{"compound": "CoSi₂", "space_group": "Fm-3m", "system": "aluminum hopping between interstitial positions", "method": "r2SCAN", "remark": "not checked against measurements", "migration barrier (in all three dimensions) [eV]": 2.99, "solution energy at the highest saddle (against bulk Al) [eV]": 3.94}